Simulation summary

r2SCAN predicts that indium sodium sulfide (InNaS) (space group R-3m) (constrained to the InCuS lattice) has a calculated band gap of 0.0 eV.

TASK predicts that intermetallic Fe7Sn (space group I4/mmm) has a calculated band gap of 0.0 eV.

SCAN gives intermetallic V5Ru2Fe (space group I4/mmm) a calculated band gap of 0.0 eV.

HSE06 gives niobium aluminum nitride (Nb4AlN3) (space group P6_3/mmc) a calculated band gap of 0.0 eV.